Calculated properties

crystal, case, method, remark, polar displacement in the film's middle as a share of the bulk's (along the bulk's direction) [%], polar displacement of the cations relative to the anions in the film's middle (in-plane magnitude) [Å], polar displacement of the cations relative to the anions in the film's middle (toward the positive face) [Å]
a free-standing (0001) film of 6 cation layers cut from wurtzite (P63mc) GaN, "2×2 cell, with 4 × (Cl⁻ added on the positive face and H⁺ added on the negative face) per 35 Å² cell", r2SCAN+rVV10, not checked against measurements; the relaxation didn't fully converge, 108, 0.000, 0.690